Formula & Symmetry & Functional & B0 [GPa] \\
\hline
CuAg3P4Se4 & Pm & PET-OMat-S (machine-learned potential) & 51 \\
Fe4Co5Al3 & Imm2 & DFT (PBEsol) & 212 \\
As1 Br1 Sr2 & No. 141 & DFT (PBEsol) & 32 \\
O8 Sn1 Zn6 & No. 225 & SevenNet-l3i5 (machine-learned potential) & 139 \\
B2 YRh & No. 221 & DFT (r2SCAN) & 117 \\
MgRh2Al & P4/mmm & DFT (PBEsol) & 161 \\
ordered Ba0.5Sr0.5TlI3 & No. 146 & DFT (PBEsol) & 15 \\
Ti2TaGe2 & P4/mbm & DFT (r2SCAN) & 163 \\
HgZnSSe & Cm & DFT (PBEsol) & 61 \\
Cu5 Pd4 & No. 71 & PET-MAD-S 1.6 (machine-learned potential) & 152 \\
Mg2NiSi & P63/mmc & DFT (PBEsol) & 85 \\
Cs1 Mg1 Te2 Tl1 & No. 12 & DFT (PBEsol) & 14 \\
Ag1 Ba1 Mg1 & No. 129 & SevenNet-l3i5 (machine-learned potential) & 20 \\
Nb4 Ni9 Ti2 & No. 8 & PET-OMat-S (machine-learned potential) & 177 \\
ScCuOS & R-3m & MACE-MPA-0+D3(BJ) (machine-learned potential) & 127 \\
Co6 Nb4 Ta3 & No. 166 & DFT (r2SCAN) & 234 \\
Al3 Cu1 Nb2 & No. 194 & DFT (PBEsol) & 161 \\
Al1 Cu2 Ni1 & No. 119 & DFT (PBEsol) & 170 \\
Hf8 Si1 & No. 139 & DFT (PBEsol) & 118 \\
Ge1 Hf2 Si2 V1 & No. 65 & hybrid DFT (HSE06) & 134 \\
Pd4 V5 W3 & No. 107 & PET-OMat-S (machine-learned potential) & 193 \\
Cd1 Cu3 Ga1 Mg1 & No. 186 & SevenNet-l3i5 (machine-learned potential) & 97 \\
Ni10 Ta1 Ti1 & No. 12 & EAM (force field) & 179 \\
Ba2 Mg1 Sr8 & No. 12 & DFT (PBEsol) & 12 \\
Co1 Fe2 Mn1 & No. 187 & MEAM (force field) & 177 \\
As2 Co3 P1 Sc6 & No. 5 & DFT (r2SCAN) & 112 \\
Au1 In1 Pd3 & No. 63 & PET-OMat-S (machine-learned potential) & 127 \\
O1 Sc2 Zr1 & No. 65 & MACE-MPA-0 (machine-learned potential) & 113 \\
Ag2 Cu1 Mg1 & No. 139 & PET-MAD-S 1.6 (machine-learned potential) & 83 \\
Ag2 Sc1 Y3 & No. 123 & DFT (PBEsol) & 62 \\
Tl4CdHgSe4 & P2/m & DFT (PBEsol) & 19 \\
Cu1 La3 & No. 62 & PET-OMat-S (machine-learned potential) & 29 \\